First-principles data

formula; symmetry; case; method; remark; result
Co3Al9Si; P63/mmc, hexagonal; -; DFT-r2SCAN; -; "mean Bader basin volume (Co) 23.6 Å³; mean Bader basin volume (Al) 9.8 Å³; mean Bader basin volume (Si) 15.4 Å³"
HgBrCl; P21/m, monoclinic; -; r2SCAN+SOC; -; "valence spin splitting 0.00 meV; valence spin splitting coefficient α 0.00 eV Å; conduction spin splitting 0.00 meV; conduction spin splitting coefficient α 0.00 eV Å"
Rb3TlMn2Cl9; P-3m1, trigonal; -; DFT-HSE06; -; "sizes of the largest moments within atomic spheres (Mn) 4.38 μB; sizes of the largest moments within atomic spheres (Tl) 0.24 μB"
Y8CuAl2; C2/m; -; DFT-r2SCAN; -; "electrons per atom (filled shells, Y 4d) 2.1; band centre from the Fermi level (filled shells, Y 4d) -1.21 eV; electrons per atom (filled shells, Cu 3d) 9.7; band centre from the Fermi level (filled shells, Cu 3d) -3.18 eV; electrons per atom (filled shells, Al 3p) 2.5; band centre from the Fermi level (filled shells, Al 3p) -1.64 eV"
SrPd2Zn2; I4/mmm, tetragonal; -; DFT-r2SCAN; -; formation energy -0.6 eV/atom
Pd12Ag3Sb; P4/mmm; 121Sb Mössbauer spectrum; DFT-r2SCAN; -; "isomer shift against InSb (Sb) 0.81 mm/s; quadrupole coupling (Sb) 1.56 mm/s; field gradient Vzz (Sb) -3.55 ×10²¹ V/m²; field gradient's asymmetry (Sb) 0.00"
NaGa(NH2)4; P21/c; -; r2SCAN+rVV10; -; "hole mass (along b) 5.7 m_e; hole mass (at 11° from a) 8.6 m_e; hole mass (at 11° from the normal to the ab plane) 21 m_e"
SrAu2GaAl; P4/nmm, tetragonal; -; DFT-r2SCAN; -; "quadrupole coupling size (Ga) 13.1 MHz; highest NQR line (Ga) 6.57 MHz; field gradient Vzz (Al) -0.37 ×10²¹ V/m²; field gradient's asymmetry (Al) 0.00; quadrupole coupling size (Al) 1.31 MHz; highest NQR line (Al) 0.393 MHz"
Sr2AuIn6; P-3m1, trigonal; -; DFT-r2SCAN; -; states at Fermi level with spin-orbit coupling 0.46 per eV per atom
PdTiF6; R-3, rhombohedral; -; DFT-r2SCAN; -; bulk modulus 21 GPa
Y4MgZn5; P4/mmm, tetragonal; -; DFT-r2SCAN; -; "plasma frequency 3.41 eV; rms Fermi velocity 3.71 ×10⁵ m/s; resistivity times mean free path 18.1 ×10⁻¹⁶ Ω m²; lowest plasma frequency 2.95 eV; highest plasma frequency 3.62 eV; resistivity times mean free path along best axis 16.2 ×10⁻¹⁶ Ω m²"
Ac2MnFeO6; Cmmm, orthorhombic; -; r2SCAN+U; -; "field gradient Vzz (Ac) 1.22 ×10²¹ V/m²; field gradient's asymmetry (Ac) 0.16"
Ti2VPdN; P4/mmm, tetragonal; -; DFT-r2SCAN; -; "absorption of a small sphere in water (400 to 700 nm) 13 μm²/μm³; absorption of a small sphere in water (700 to 1350 nm) 3.9 μm²/μm³"
ScTi4Ni5; P4/mmm, tetragonal; -; DFT-r2SCAN; -; bulk modulus 150 GPa
Nd6WO12; R-3, rhombohedral; -; r2SCAN shifted to the HSE06 gap; 4f levels left out; "onset of direct absorption at 1 per μm 4.47 eV; calculated onset above band gap 0.06 eV; onset of direct absorption at 10 per μm 4.95 eV; direct absorption at 589 nm 0.00 per μm; efficiency of an ideal solar cell 0.5 μm thick by direct absorption 0.0 %"
MoGe2; P6222; -; DFT-r2SCAN; -; "elastic constant (C11) 320 GPa; elastic constant (C12) 69.1 GPa; elastic constant (C13) 115 GPa; elastic constant (C33) 371 GPa; elastic constant (C44) 113 GPa"
SrSbAs; P21/m; -; r2SCAN+rVV10; -; "plasma frequency 2.88 eV; rms Fermi velocity 5.89 ×10⁵ m/s; resistivity times mean free path 38.3 ×10⁻¹⁶ Ω m²; lowest plasma frequency 1.28 eV; highest plasma frequency 4.01 eV; resistivity times mean free path along best axis 22.9 ×10⁻¹⁶ Ω m²"
BaRuGe2; P21/m, monoclinic; -; DFT-r2SCAN; -; "absorption of a small sphere in water (400 to 700 nm) 18 μm²/μm³; absorption of a small sphere in water (700 to 1350 nm) 6.9 μm²/μm³"
Ho(CH3ON)2(HCO2)3; C2, monoclinic; -; DFT-r2SCAN; -; "electron density of states mass 11 m_e; effective density of conduction states at 300 K 9.5e+20 per cm³; distance to the next conduction band 0.08 eV; hole mass 5.0 m_e; hole density of states mass 5.2 m_e; effective density of valence states at 300 K 2.9e+20 per cm³"
Hf3ZrZn4; P4/mmm, tetragonal; -; DFT-r2SCAN; -; "plasma frequency 2.29 eV; rms Fermi velocity 4.16 ×10⁵ m/s; resistivity times mean free path 41.2 ×10⁻¹⁶ Ω m²; lowest plasma frequency 2.04 eV; highest plasma frequency 2.40 eV; resistivity times mean free path along best axis 38.4 ×10⁻¹⁶ Ω m²"
Cs2TlCd2Cl7; I4/mmm, tetragonal; -; r2SCAN+rVV10; -; "energy above hull 27 meV/atom; cohesive energy 3.04 eV/atom; density 4.31 g/cm³; formation energy with spin-orbit coupling -1.711 eV/atom"
C6H4BCl3N2Se; C2/m, monoclinic; -; r2SCAN+rVV10; -; "mean Bader charge (C) 0.17 e; mean Bader charge (H) 0.09 e; mean Bader charge (B) 2.13 e; mean Bader charge (N) -1.31 e; mean Bader charge (Se) 1.23 e; mean Bader charge (Cl) -0.71 e"
Fr5AuH4; Immm, orthorhombic; -; r2SCAN+rVV10; -; "energy above hull 40 meV/atom; density 6.03 g/cm³; formation energy with spin-orbit coupling -0.193 eV/atom"
MgAl2Te4; R-3m, rhombohedral; -; DFT-HSE06; -; calculated band gap 1.4 eV
KAg2F4; C2/c, monoclinic; -; r2SCAN shifted to the HSE06 gap; -; "refractive index at 589 nm (along b) 0.38; refractive index at 589 nm (nearly perpendicular to the ab plane) 0.44; refractive index at 589 nm (at 10° from a) 0.96"
Zr3CN2; P-3m1; -; DFT-r2SCAN; -; "unscreened plasma energy of free electrons 7.14 eV; least unscreened plasma energy over polarisations 7.00 eV; lowest plasmon 2.41 eV; width of clear window above plasmon 0.00 eV; plasmonic quality −ε1/ε2 at 633 nm 2.7; sunlight absorbed by an opaque piece 30 %"
Na3AgNp3S8; R-3m, rhombohedral; -; DFT-r2SCAN; -; formation energy -1.6 eV/atom
Sc4IrAu2; R-3m; -; DFT-r2SCAN; -; "wavelength (dip in reflectance) 440 nm; reflectance (dip in reflectance) 33 %"
Ca2CeO4; Pbam, orthorhombic; -; DFT-r2SCAN; -; distance to the next valence band 0.00 eV
Zn3FeCr8S16; R3m, rhombohedral; -; DFT-r2SCAN; -; Curie Weiss temperature -15 K
Pd4Cu4Zn; I4/mmm, tetragonal; -; DFT-r2SCAN; -; "colour CIELAB (L*) 82; colour CIELAB (a*) 1; colour CIELAB (b*) 7; colour CIELAB (C*) 7"
FrAmW2O8; P-1, triclinic; -; r2SCAN+U; -; "sizes of spin moments (with spin-orbit coupling, Am) 5.25 μB; net spin moment (with spin-orbit coupling) 5.83 μB per formula unit"